Formula	Symmetry	Method	Remark	Formation energy referenced to the P4/nmm phases of ScSbS and ScSbSe [meV per atom]
Sc4Sb4Se3S	I4mm, No. 107	HSE06	doubtful: it includes the strain energy of another functional's geometry	5.376